DFT results

The (11-20) surface of Mg4RhAu2Ag (R-3m) (6.8 Å film) was studied in r2SCAN, where its surface energy equals 1.06 J/m2.
Within PBEsol, the (100) surface of Cu2HgSiS4 (I-42m) (thickness t = 5.4 Å) is found to have an ionization energy of 5.72 eV.
Within optPBE-vdW, Cd4At7Cl (P1) (remark: doubtful: it includes the strain energy of another functional's geometry) is found to have a formation energy of -0.72 eV/atom.
Within r²SCAN+rVV10, Al substituting for Ge in Fe3Ge (Fm-3m) (1 in 8) is found to have a density of states within about 0.4 eV of the Fermi level of 0.781 states/eV per atom, a spin polarisation near the Fermi level of -50.97 %, a net spin moment of the cell of 56.44 μB and a largest spin moment on one atom of 2.696 μB.
Sc3RhNi2Si3 (Amm2) was studied in r2SCAN, where its formation energy equals -0.94 eV/atom.
Within PET-MAD-S 1.6 (machine-learned potential), substitutional Li on the Nb site in A15 Nb3Sn (substituted fraction x = 1/24) is found to have a substitution energy of 0.98 eV.
TaPt3Se6Te2 (P3m1) was studied in rVV10, where its density of states within about 0.4 eV of the Fermi level equals 0.452 states/eV per atom.
A neutral Ge vacancy (next to 8 Ni) in CoNi6Ge4 (P3m1) (33-atom cell) was studied in r2SCAN, where its mean outward shift of the defect site's first shell of neighbours equals 0.117 Å and its largest shift of a host atom equals 0.180 Å.